Calculated properties

rutile SnO2(100), film 7.2 angstroms in thickness / SevenNet-l3i5 (machine-learned potential) / surface formation energy: 1.1 J/m2